Calculations on CdK4P2 (R-3m, no. 166) with HSE06@PBE yield a computed energy band gap of 1.52 eV.